DFT results

Crystal  Symmetry  Case  Method  Remark  Result  observed
Zr2TiMnAl3  P6mm, hexagonal  -  DFT-PBEsol  -  volume 17 Å³/atom  -
open-framework Si (Si24)  Cmcm  +0.8% uniaxial strain along [010]  DFT (r2SCAN)  -  lowest optical phonon at the zone centre (negative if imaginary) 59.44 cm⁻¹  -
trigonal AgC2N3  P3121  +6.75% shear strain between [0001] and [11-20]  HISS  -  theoretical band gap 4.9 eV  -
MnCoPtNi  Pmmm  -0.75% biaxial strain in the (001) plane  hybrid DFT (HSE06)  -  volume 14 Å³/atom  -
MgCuCd2Se4  I-42m  -  BEEF-vdW  -  energy of formation -0.6 eV/atom  -
MgSe  P4/nmm  -  HSE06+D3  -  density 3.632 g/cm³; mean distance to the nearest neighbour 2.597 Å; lattice constant a 4.586 Å; mean distance from the Se site to its 4 nearest neighbours 2.597 Å  MgSe (rock salt, Fm-3m): density = 4.21 g/cm³
BaCaF2  R-3m  +0.8% uniaxial strain along [11-20]  DFT-PBEsol  -  energy relative to the unstrained cell 0.228 meV/atom; uniaxial stress, positive in tension 0.350 GPa  -
YCdNS  R-3m, rhombohedral  in the YZnNS lattice  rVV10  -  theoretical smallest direct gap 0.417 eV  -
Cs5AgCl4  I4/mmm, tetragonal  -  r²SCAN-L  -  hole mass (harmonic mean over directions) 0.595 m_e  -
CdSnPAs  I212121, orthorhombic  -  HSE12  -  theoretical band gap 1.0 eV  -
CuS  P42/mmc, tetragonal  -  hybrid DFT (HSE06)  -  density of states within about 0.4 eV of the Fermi level 0.333 states/eV per atom; highest zone-centre vibration of the computed cell 312.5 cm⁻¹  -
Ni3GaSi2  P6/mmm  -  rSCAN  -  density of states within about 0.2 eV of the Fermi level 0.332 states/eV per atom  -
NbCr2Si  Ama2, orthorhombic  in the Ta2NbSi lattice  HISS  -  theoretical band gap 0.0 eV  -
AlBPSb  P3m1  -1% biaxial strain in the (0001) plane  PBEsol+SOC  -  theoretical band gap 0.4 eV  -
NbPd6Ga  P4/mmm, tetragonal  -  MACE-MPA-0 (machine-learned potential)  without LO-TO splitting  top optical phonon 207 cm-1  -
AgNiTe2  R-3m  -  SevenNet-l3i5 (machine-learned potential)  -  energy of formation -0.1 eV/atom  -